First-principles data

scheelite calcium wolframate, temperature: 300 K
functional: r2SCAN meta-GGA
cubic anharmonic force as a percentage of the harmonic force at classical thermal displacements: 14
four-phonon share of heat-carrying phonon scattering in per cent: 5
Wigner coherence term as a percentage of total κ_L: 12

YWN3 in No. 40, temperature: 300 K
functional: r2SCAN meta-GGA
cubic anharmonic force as a percentage of the harmonic force at classical thermal displacements: 13
four-phonon share of heat-carrying phonon scattering in per cent: 5
Wigner coherence term as a percentage of total κ_L: 4

ordered AlSb0.125As0.875 in No. 216, temperature: 300 K
functional: r2SCAN meta-GGA
cubic anharmonic force as a percentage of the harmonic force at classical thermal displacements: 16
four-phonon share of heat-carrying phonon scattering in per cent: 13

Ga2AlN3 in No. 44, temperature: 300 K
functional: r2SCAN meta-GGA
cubic anharmonic force as a percentage of the harmonic force at classical thermal displacements: 13
four-phonon share of heat-carrying phonon scattering in per cent: 2
Wigner coherence term as a percentage of total κ_L: 0.00

Zr2Ni2GaBi in No. 122, temperature: 600 K
functional: r2SCAN meta-GGA
cubic anharmonic force as a percentage of the harmonic force at classical thermal displacements: 18
four-phonon share of heat-carrying phonon scattering in per cent: 6
Wigner coherence term as a percentage of total κ_L: 6

ordered CaSe0.8S0.2 in No. 71, temperature: 600 K
functional: r2SCAN+rVV10
cubic anharmonic force as a percentage of the harmonic force at classical thermal displacements: 26
four-phonon share of heat-carrying phonon scattering in per cent: 15
Wigner coherence term as a percentage of total κ_L: 6

Ga4TiO8 in C2/m, at 300 K
functional: r2SCAN meta-GGA
cubic anharmonic force as a percentage of the harmonic force at classical thermal displacements: 15
four-phonon share of heat-carrying phonon scattering in per cent: 12
Wigner coherence term as a percentage of total κ_L: 5

GaMoO3 in No. 15, temperature: 600 K
functional: r2SCAN+U
cubic anharmonic force as a percentage of the harmonic force at classical thermal displacements: 23
four-phonon share of heat-carrying phonon scattering in per cent: 18
Wigner coherence term as a percentage of total κ_L: 9

FeSi4P4 in No. 1, temperature: 300 K
functional: r2SCAN meta-GGA
cubic anharmonic force as a percentage of the harmonic force at classical thermal displacements: 13
four-phonon share of heat-carrying phonon scattering in per cent: 3
Wigner coherence term as a percentage of total κ_L: 0.00

AgInSiS4 in No. 82, temperature: 300 K
functional: r2SCAN meta-GGA
cubic anharmonic force as a percentage of the harmonic force at classical thermal displacements: 18
four-phonon share of heat-carrying phonon scattering in per cent: 22
Wigner coherence term as a percentage of total κ_L: 4

spinel CuFeCr4S8, temperature: 600 K
functional: r2SCAN meta-GGA
cubic anharmonic force as a percentage of the harmonic force at classical thermal displacements: 24
four-phonon share of heat-carrying phonon scattering in per cent: 10
Wigner coherence term as a percentage of total κ_L: 4

Pd3P2Se6S2 in No. 164, temperature: 600 K
functional: r2SCAN+rVV10
cubic anharmonic force as a percentage of the harmonic force at classical thermal displacements: 25
four-phonon share of heat-carrying phonon scattering in per cent: 17
Wigner coherence term as a percentage of total κ_L: 11

MnTiO4 in No. 14, temperature: 300 K
functional: r2SCAN+U
cubic anharmonic force as a percentage of the harmonic force at classical thermal displacements: 14
four-phonon share of heat-carrying phonon scattering in per cent: 7
Wigner coherence term as a percentage of total κ_L: 5

CsNiF3 (caesium nickel fluoride) in No. 166, temperature: 300 K
functional: r2SCAN+U
cubic anharmonic force as a percentage of the harmonic force at classical thermal displacements: 26
four-phonon share of heat-carrying phonon scattering in per cent: 9
Wigner coherence term as a percentage of total κ_L: 12

CsBa2SnS4Cl in No. 140, temperature: 600 K
functional: r2SCAN+rVV10
cubic anharmonic force as a percentage of the harmonic force at classical thermal displacements: 29
four-phonon share of heat-carrying phonon scattering in per cent: 14
Wigner coherence term as a percentage of total κ_L: 30

CuMnCr4S8 in F-43m, at 300 K
functional: r2SCAN meta-GGA
cubic anharmonic force as a percentage of the harmonic force at classical thermal displacements: 17
four-phonon share of heat-carrying phonon scattering in per cent: 5
Wigner coherence term as a percentage of total κ_L: 2

Sr2YFeO5 in No. 36, temperature: 300 K
functional: r2SCAN+U
cubic anharmonic force as a percentage of the harmonic force at classical thermal displacements: 17
four-phonon share of heat-carrying phonon scattering in per cent: 10
Wigner coherence term as a percentage of total κ_L: 10

Ba2Zn2Sb2O in P63/mmc, at 600 K
functional: r2SCAN+rVV10
cubic anharmonic force as a percentage of the harmonic force at classical thermal displacements: 30
four-phonon share of heat-carrying phonon scattering in per cent: 13
Wigner coherence term as a percentage of total κ_L: 12

Ca6PtO8 in Fm-3m, at 300 K
functional: r2SCAN meta-GGA
cubic anharmonic force as a percentage of the harmonic force at classical thermal displacements: 17
four-phonon share of heat-carrying phonon scattering in per cent: 4
Wigner coherence term as a percentage of total κ_L: 3

Sr5As4 in No. 64, temperature: 600 K
functional: r2SCAN+rVV10
cubic anharmonic force as a percentage of the harmonic force at classical thermal displacements: 28
four-phonon share of heat-carrying phonon scattering in per cent: 11
Wigner coherence term as a percentage of total κ_L: 29

BaMnTeO6 in No. 149, temperature: 600 K
functional: r2SCAN+U
cubic anharmonic force as a percentage of the harmonic force at classical thermal displacements: 19
four-phonon share of heat-carrying phonon scattering in per cent: 10
Wigner coherence term as a percentage of total κ_L: 7

olivine-type NaLuSiO4, temperature: 300 K
functional: r2SCAN meta-GGA
cubic anharmonic force as a percentage of the harmonic force at classical thermal displacements: 14
four-phonon share of heat-carrying phonon scattering in per cent: 4
Wigner coherence term as a percentage of total κ_L: 4

ordered Ga0.5Al0.5P in No. 160, temperature: 300 K
functional: r2SCAN meta-GGA
cubic anharmonic force as a percentage of the harmonic force at classical thermal displacements: 16
four-phonon share of heat-carrying phonon scattering in per cent: 6
Wigner coherence term as a percentage of total κ_L: 0.00

MgRu2O6 in P42/mnm, at 600 K
functional: r2SCAN meta-GGA
cubic anharmonic force as a percentage of the harmonic force at classical thermal displacements: 21
four-phonon share of heat-carrying phonon scattering in per cent: 6
Wigner coherence term as a percentage of total κ_L: 6

GaAlVF6 in No. 149, temperature: 300 K
functional: r2SCAN+U
cubic anharmonic force as a percentage of the harmonic force at classical thermal displacements: 18
four-phonon share of heat-carrying phonon scattering in per cent: 28
Wigner coherence term as a percentage of total κ_L: 19

trirutile LiFe2F6 in No. 102, temperature: 300 K
functional: r2SCAN+U
cubic anharmonic force as a percentage of the harmonic force at classical thermal displacements: 23
four-phonon share of heat-carrying phonon scattering in per cent: 10
Wigner coherence term as a percentage of total κ_L: 16

Y(CN2)F in No. 63, temperature: 600 K
functional: r2SCAN meta-GGA
cubic anharmonic force as a percentage of the harmonic force at classical thermal displacements: 21
four-phonon share of heat-carrying phonon scattering in per cent: 14
Wigner coherence term as a percentage of total κ_L: 15

MnP2O6 (manganese(II) metaphosphate) in No. 15, temperature: 600 K
functional: r2SCAN+U
cubic anharmonic force as a percentage of the harmonic force at classical thermal displacements: 18
four-phonon share of heat-carrying phonon scattering in per cent: 28
Wigner coherence term as a percentage of total κ_L: 24

Mg5CoO6 in No. 12, temperature: 600 K
functional: r2SCAN+U
cubic anharmonic force as a percentage of the harmonic force at classical thermal displacements: 18
four-phonon share of heat-carrying phonon scattering in per cent: 13

Ba3ScIrO6 in No. 167, temperature: 600 K
functional: r2SCAN meta-GGA
cubic anharmonic force as a percentage of the harmonic force at classical thermal displacements: 22
four-phonon share of heat-carrying phonon scattering in per cent: 8
Wigner coherence term as a percentage of total κ_L: 14

Sr3CaSe4 in Cmmm, at 600 K
functional: r2SCAN+rVV10
cubic anharmonic force as a percentage of the harmonic force at classical thermal displacements: 26
four-phonon share of heat-carrying phonon scattering in per cent: 19
Wigner coherence term as a percentage of total κ_L: 6

spinel Tm2CdS4, temperature: 600 K
functional: r2SCAN meta-GGA
cubic anharmonic force as a percentage of the harmonic force at classical thermal displacements: 28
four-phonon share of heat-carrying phonon scattering in per cent: 16
Wigner coherence term as a percentage of total κ_L: 6